First-principles data

r²SCAN predicts that the interface between ScIr and AlGaN$_2$(000$\bar{1}$) has an interface energy of 1.32 J/m².
r2SCAN+rVV10 with HSE06 band edges predicts that the cubic Sc$_2$O$_3$(100)/cubic GaN(100) interface has a valence offset (film less substrate) of -1.99 eV and a conduction offset (film less substrate) of 0.69 eV. Measurements on the interface of GaN with Sc2O3 find a valence band offset of 0.4 eV (GaN's edge is the higher, plasma-enhanced MBE film, XPS) and a conduction band offset of 2.1 eV (Sc2O3's edge is the higher, plasma-enhanced MBE film, XPS).